According to r2SCAN+rVV10 with HSE06 band edges, the TiS₂ (0001)/AlInAs₂ (112) [zincblende (110)] heterojunction has a valence offset (film less substrate) of 0.47 eV and a conduction offset (film less substrate) of -0.32 eV.
At the r2SCAN+rVV10 level, Lu₂O₃ (110) deposited on AlSb (110) shows a work of separation of 0.86 J/m², a shortest distance across of 1.77 Å and an interface dipole of -2.08 eV.
At the r2SCAN+rVV10 with HSE06 band edges level, the BaAl₂O₄ (0001)/Ba₃V₂O₈ (0001) heterojunction shows a valence offset (film less substrate) of 0.71 eV and a conduction offset (film less substrate) of 1.00 eV.
At the r2SCAN+rVV10 level, Pt₂B (0001) deposited on NiO (100) (remark: this method failed a lab check: work of separation) shows a work of separation of 1.70 J/m².
At the a dielectric-dependent hybrid + SOC level, KTaO3/LaAl0.5Ga0.5O3 on SrTiO3(001) (remark: this method failed a lab check: barrier for electrons) shows an electron barrier from the first layer into the second of 1.978 eV.
At the r2SCAN+rVV10 level, In (110) deposited on YB₁₂ (100) shows a work of separation of 2.15 J/m², a shortest distance across of 2.37 Å and a contact potential of -1.02 eV.
At the r2SCAN with HSE06 band edges level, the W₃Al–SiO₂ interface (remark: a learned potential made the glass; doubtful) shows a hole barrier of 4.984 eV.
According to r2SCAN with HSE06 band edges, the largely disordered BeZn–ZrO₂ interface, interfacial oxygen 7 nm⁻² (remark: a learned potential made the glass; doubtful) has a hole barrier of 4.152 eV.
According to r2SCAN+rVV10 with HSE06 band edges, the K₃Sb (0001)/GdAlO₃ (110) heterojunction (remark: 4f levels left out) has a valence offset (film less substrate) of 4.14 eV and a conduction offset (film less substrate) of -1.82 eV.
At the r2SCAN with HSE06 band edges level, a film of V₂AlC on AlAs (001) (remark: this method failed its lab check) shows an electron barrier of 0.79 eV and a hole barrier of 1.20 eV.
According to dielectric-dependent PBE0, a film of Y₀.₇Si₀.₃ON₀.₄₃ on InGaAs₂ (remark: a learned potential made the glass; this method failed its lab check) has a calculated insulator gap of 4.583 eV.
According to HSE06 + SOC, the interface of Al₀.₆₂₅Ga₀.₃₇₅As₀.₆₂₅P₀.₃₇₅ with AlP₀.₃₁₂₅As₀.₆₈₇₅, (001) orientation, at the in-plane lattice constant of AlAs has an electron barrier from the first layer into the second of -0.173 eV, a hole barrier from the first layer into the second of 0.202 eV, a calculated first layer's gap of 1.879 eV and a calculated second layer's gap of 1.909 eV.
According to r2SCAN, the crystalline MoW–ZrO₂ interface, interfacial oxygen 2 nm⁻² (remark: a learned potential made the glass) has a work function of the parted electrode of 4.854 eV and a unrelaxed work of separation of 3.761 J/m².
At the r2SCAN level, the crystalline Lu₃Mg–HfSiO₄ interface (remark: a learned potential made the glass) shows a work function of the parted electrode of 3.202 eV and a unrelaxed work of separation of 3.355 J/m².
According to r2SCAN+rVV10 with HSE06 band edges, Pa-3 PtP2(100) on P-3m1 CaZn2As2(10-11) has a valence offset (film less substrate) of -0.42 eV and a conduction offset (film less substrate) of 0.12 eV.
According to r2SCAN with HSE06 band edges, a film of Zr₃Ga₂ on β-Ga₂O₃ (001) (remark: this method failed its lab check) has an electron barrier of 0.02 eV and a hole barrier of 4.17 eV.
At the HSE06 level, the ZnSnAs₂ (110)/AlGaAs₂ (112) [zincblende (110)] heterojunction, fit 3 (remark: not checked against measurements) shows a valence offset (film less substrate) of 0.37 eV and a conduction offset (film less substrate) of -0.73 eV.
At the r2SCAN+rVV10 level, As₂Te₃ (100) deposited on FeSi₂ (010) shows a work of separation of 1.66 J/m², a shortest distance across of 2.22 Å and an interface dipole of -0.59 eV.
At the r2SCAN+rVV10 level, Pd(001) on Mg-ended KMgF3(001) (cubic perovskite structure) (remark: this method failed a lab check: a work of adhesion's change between two substrates) shows a work of separation of 0.63 J/m², a work of adhesion (at most twice the metal's surface energy) of 0.63 J/m² and a contact angle of 134 degrees.
According to HSE06 with r2SCAN's spin-orbit shift, HfSSe/WTe₂ bilayer (remark: unreliable, as it has next to no gap) has a calculated lower sheet's gap of 1.139 eV and a calculated upper sheet's gap of 1.411 eV.
According to r2SCAN with dielectric-dependent hybrid r2SCAN band edges, a film of Ge₃N₄ on Ge (001) (remark: doubtful; this method missed its lab check) has a hole barrier of 2.05 eV.
According to r2SCAN+rVV10, Pm-3m BaMoO3(110) on Pca21 ZrO2(110) has a shortest distance across of 2.00 Å and an interface dipole of 0.00 eV.
According to r2SCAN+rVV10, Mg₂Ge (110) deposited on Ba₃V₂O₈ (011̄2) has a work of separation of 0.84 J/m², a shortest distance across of 2.01 Å and an interface dipole of 1.96 eV.
According to r2SCAN, the GeO₂/Ge(111) heterojunction with P replacing an interfacial Ge atom (impurity sheet density 1.79×10¹⁴ cm⁻²) (remark: an idealized interface; this method failed its lab check) has a segregation energy (from the interior of Ge) of -1.25 eV.